DFT results

We ran DFT-r2SCAN on a neutral Si vacancy in Ga3BaSi (I4mm, tetragonal) (45-atom cell, chemical potentials of the pure elements) and found that its defect formation energy is 1.24 eV.
When a neutral F vacancy in scandium oxide fluoride (Fddd, orthorhombic) (48-atom cell, chemical potentials of the pure elements) is calculated with DFT-HSE06, the defect formation energy is 6.37 eV.
When a neutral Cu vacancy in CuCsS (Cmcm, orthorhombic) (36-atom cell, chemical potentials of the pure elements) is calculated with DFT (LDA) (remark: doubtful: it includes the strain energy of another functional's geometry), the defect formation energy is 1.26 eV.
We ran MS-PBEl on a neutral Pt-on-In antisite defect (site 2 of 2) in In3PtTi12 (P4/mmm, tetragonal) (32-atom cell, chemical potentials of the pure elements) (remark: doubtful: it includes the strain energy of another functional's geometry) and found that its defect formation energy is -1.42 eV.
When a neutral Ga-on-Sn antisite (site 2 of 2) in Pd9GaSn2 (I4mm) (24-atom cell, from the pure elements) is calculated with DFT-PBEsol, the defect formation energy is 0.00 eV.
We ran DFT-r2SCAN on a neutral Ge vacancy in CsGeBrI2 (P1) (30-atom cell, from the pure elements) (remark: doubtful: it includes the strain energy of another functional's geometry) and found that its defect formation energy is 0.68 eV.
We ran r²SCAN+D3(BJ) on a neutral Se vacancy (site 2 of 5) in TiPt2SSe5 (P3m1) (36-atom cell, from the pure elements) and found that its defect formation energy is 2.06 eV.
We ran DFT-r2SCAN on a neutral Si vacancy in GaTi5Si2 (I4/mcm, tetragonal) (32-atom cell, chemical potentials of the pure elements) and found that its defect formation energy is 3.28 eV.